Computed values

r²SCAN gives CaRh5As2 (Immm) a Rh 4d orbital occupancy per atom of 8.3, a centroid of the occupied Rh 4d PDOS (E$_{F}$ = 0) of -2.44 eV, an As 4s orbital occupancy per atom of 1.6, a centroid of the occupied As 4s PDOS (E$_{F}$ = 0) of -12.38 eV, an As 4p orbital occupancy per atom of 3.4 and a centroid of the occupied As 4p PDOS (E$_{F}$ = 0) of -4.99 eV.